{"formula": "CdS", "sg": "P63mc", "case": "wurtzite structure, in shear on (10-10) along [-12-10], other stresses relaxed", "xc": "r2SCAN", "minimum eigenvalue of the acoustic tensor at 24.5% shear strain [GPa]": 2.2}
{"formula": "bare a-Al2O3", "case": "surface Al atom (bonded to 3 O, and to Cl of the adsorbate; 0.5 Å below the adsorbate-free surface's top heavy atom) beside intact adsorbed AlCl3, coverage 0.90 per nm²", "xc": "r²SCAN ΔSCF on r²SCAN+rVV10 geometries", "remark": "its lab check passed, but had no case like this; one small patch, and a learned potential made the glass; partly dissociated, with a bond stretched by over 18%; its calibration, in a metal, may not carry over; a bond of the surface opens", "BE(Al 2p3/2) relative to E_vac of the surface prior to adsorption (single-line experimental calibration) [eV]": 80.78}
{"formula": "bare β-Si3N4 (10-10) surface", "case": "N atom (bonded to 3 H, and to Si of the surface) of intact adsorbed NH3, coverage 0.76 per nm²", "xc": "r²SCAN ΔSCF on r²SCAN+rVV10 geometries", "remark": "not checked against measurements", "shift in N 1s core ionisation energy relative to nitrogen attached to 3 H in NH3 gas [eV]": 3.52, "N 1s BE shift, initial-state part (reference: N bonded to 3 H in gas-phase NH3) [eV]": 5.16, "final-state contribution to the N 1s core-level shift relative to N bonded to 3 H in gas-phase NH3 [eV]": -1.64}
{"formula": "(101)-oriented alpha-cristobalite SiO2 with 4.9 Q3 Si-OH surface sites per nm²", "case": "band of the antisymmetric deformation of CH3 bonded to Si (6 modes per cell) at the reacting site before the step O-SiMe3* + MgCp2 → O-Mg(C5H5)* + Si(C5H5)Me3 (earlier: SiMe3(NMe2) binds at O-H and loses NMe2 as HNMe2), 1.6 nm² cell", "xc": "rev-vdW-DF2", "remark": "not checked against measurements", "integrated IR absorption intensity per cell, polarised along the surface normal [km/mol]": 8.7}
{"formula": "P42/nmc-phase Hf0.5Zr0.5O2 (tetragonal)", "case": "clamped to the polar phase's (101) plane at -1% biaxial strain, in its own lowest orientation, one quasi-random Hf16Zr16O64 cell", "xc": "LDA", "remark": "the same calculation in r2SCAN+rVV10 missed its lab check", "total energy difference with respect to the Pca2_1 ferroelectric film [meV per formula unit]": 40.4}
{"formula": "rock-salt MgO", "case": "pair made of a Mg vacancy and a Ga dopant on a Mg site, charge -1, atom: O with 1 Ga at 1.96 Å and 4 Mg at 2.00 to 2.15 Å, 2.0 Å from the defect", "xc": "PBEsol ΔSCF on r²SCAN geometries", "remark": "such values missed their lab check", "O 1s core-level shift relative to the perfect crystal [eV]": -0.50}
{"formula": "aq. reaction producing NH2Br + AlBrCl2(H2O) from Br2 + AlCl2(NH2)(H2O)", "case": "undissociated molecules at 1 mol/L in pure water, no explicit solvent", "xc": "PBE0-D3(BJ)/SMD//B3LYP-D4", "remark": "checked against only a few measurements", "change in Gibbs energy on reaction at 25 °C [kJ mol⁻¹]": 54.5}
{"formula": "alpha-quartz GeO2", "case": "pair made of an Y dopant on a Ge site and a N dopant on an O site, charge +1, spin 1/2, about C1 symmetry, nucleus: O with 2 Ge at 1.75 Å, 2.81 Å from the atom with the most spin", "xc": "r²SCAN on HSE06 geometries", "remark": "a lower, rearranged state exists; in a test radical the isotropic part was over 25% off the all-electron value", "isotropic part of the ¹⁷O hyperfine tensor [MHz]": -2.79, "¹⁷O dipolar hyperfine coupling T (A∥ = a_iso + 2T) [MHz]": -3.10}